Computed values

DD-PBE0 on HSE06 geometries predicts that C on O's site next to a vacancy of O in monoclinic ZrO2 [P21/c] (charge -1, spin 1/2, on the O site with 4 Zr at a mean 2.21 Å and the O site with 3 Zr at a mean 2.09 Å, about C1 symmetry, nucleus: Zr with 5 O at 2.11 to 2.20 Å and 1 C at 2.12 Å, 4.15 Å from the atom with the most spin) (remark: hardly checked against measurements for such a metal; the orbital term is left out, and may be large; the isotropic part lacks core polarization) has an anisotropic component (A∥ − A_iso)/2 of the ⁹¹Zr hyperfine tensor of -5.25 MHz.